crystal & symmetry & system & theory & remark & isotropic ¹⁷O hyperfine coupling a [MHz] & axial ¹⁷O hyperfine coupling b (A∥ = a + 2b) [MHz] & quadrupole coupling eQVzz/h of ¹⁷O [MHz] & net spin on the atom (in its Voronoi cell) [electrons] \\
\hline
sapphire (aluminum(III) oxide) & - & Mg_Al–Mg_Al, charge -1, spin 1/2, about C1 symmetry, nucleus: O with 4 Al at 1.85 to 1.99 Å, 2.62 Å from the atom with the most spin & DD-PBE0 on HSE06 geometries & - & -2.09 & -4.28 & 2.24 & 0.021 \\
monoclinic zirconium(IV) oxide & P2_1/c, No. 14 & point defect Au_Zr, charge 0, spin 1/2, about C1 symmetry, nucleus: O with 3 Zr at 2.08 to 2.18 Å and 1 O at 2.38 Å, 2.38 Å from the atom with the most spin & PBEsol on HSE06 geometries & this charge is never the stable one & -24.7 & -35.9 & -3.38 & 0.232 \\